gas-phase ligand exchange Ir(acac)(CO)2 + Al(CH3)3 → Ir(CH3)(CO)2 + Al(acac)(CH3)2, acac: acetylacetonate; PW6B95-D3(BJ)//ωB97X-D3(BJ) (remark: not checked against measurements); ΔH‡ (298 K, singlet path, vs. separated reactants) -9.5 kJ mol⁻¹
gas-phase reaction HfCl4 + H2O → HfCl3(OH) + HCl; ωB97M(2)//PBE0-D3(BJ) (remark: not checked against measurements; the barrier from the reactants' complex may be much higher); ΔH^‡ at 298 K for one step, referenced to isolated reactants 14.7 kJ mol⁻¹
gas-phase NH3 activation by IrCl(CO)2 through oxidative addition to yield IrH(NH2)Cl(CO)2; ωB97M-V//ωB97X-D3(BJ) (remark: this method missed its lab check on activation energies); ΔH‡ (298 K, singlet path, vs. separated reactants) 11.6 kJ mol⁻¹
gas-phase reaction AlH2Cl → AlCl + H2; ωB97M-V//PBE0-D3(BJ) (remark: this method missed its lab check on main-group barriers; the program warned about an electronic state); one-step enthalpy of activation, 298 K 323.9 kJ mol⁻¹
gas-phase reaction between GeH4 and atomic H yielding GeH3 and H2 by abstraction; CCSD(T)//ωB97X-D3(BJ) (remark: the same calculation in ωB97M-V missed its lab check on activation energies; its basis overbinds saddles with such heavy atoms, so the barrier is probably too low); activation enthalpy ΔH‡ at 298 K for the doublet pathway from isolated reactants 9.1 kJ mol⁻¹
gas-phase reaction Al(EtCp) → AlH + cyclo[C(CHCH3)CHCHCHCH]; rev-vdW-DF2//PBE0-D3(BJ) (remark: the same calculation in ωB97M-V missed its lab check on main-group barriers; the saddle lies below the separated products); one-step enthalpy of activation, 298 K 181.4 kJ mol⁻¹
the gas-phase reaction WCp2H2 + HF → WCpH2F + CpH; r2SCAN-D4//PBE0-D3(BJ) (remark: not checked against measurements; the barrier from the reactants' complex may be much higher); ΔH^‡ at 298 K for one step, referenced to isolated reactants 123.9 kJ mol⁻¹
gas-phase reaction SbH2(NiPr2) → SbH + HNiPr2; ωB97M-V//PBE0-D3(BJ) (remark: not checked against measurements; the products need a change of spin); Δ‡H at 298 K (one step) 166.6 kJ mol⁻¹; single-step Gibbs free energy barrier at 298 K and 1 bar 168 kJ mol⁻¹; single-step Gibbs free energy barrier at 500 K and 1 bar 168 kJ mol⁻¹; single-step Gibbs free energy barrier at 700 K and 1 bar 169 kJ mol⁻¹